Simulation summary

- K2PbI4 (C2/m): PBEsol direction-averaged hole mass m$_{h}$ (harmonic mean) 0.907 m₀, arithmetic mean of the Voigt and Reuss shear moduli 6.32 GPa, Hill-averaged Young's modulus 16.06 GPa, Hill-averaged Poisson ratio 0.270, aggregate compressional wave velocity V$_{P}$ 2.127 km s⁻¹
- MgZn$_{3}$Si$_{4}$As$_{8}$ (P1): r2SCAN direction-averaged hole mass m$_{h}$ (harmonic mean) 0.250 m₀, highest Gamma-point phonon wavenumber of the calculated cell 411.6 1/cm, mixing energy relative to MgSiAs$_{2}$ and ZnSiAs$_{2}$ in the Pna21 structure 7.118 meV per atom
- Na$_{2}$BiInS$_{4}$ (P2/m): PBEsol direction-averaged hole mass m$_{h}$ (harmonic mean) 0.818 m₀, arithmetic mean of the Voigt and Reuss shear moduli 27.63 GPa, Hill-averaged Young's modulus 69.18 GPa, Hill-averaged Poisson ratio 0.252, aggregate compressional wave velocity V$_{P}$ 4.227 km s⁻¹
- Be$_{2}$SeS (Cmmm): WC direction-averaged hole mass m$_{h}$ (harmonic mean) 0.584 m₀, arithmetic mean of the Voigt and Reuss shear moduli 39.58 GPa, Hill-averaged Young's modulus 102.0 GPa, highest Gamma-point phonon wavenumber of the calculated cell 592.0 1/cm, mixing energy relative to BeS and BeSe in the P42/mnm structure 6.544 meV per atom, Hill-averaged Poisson ratio 0.288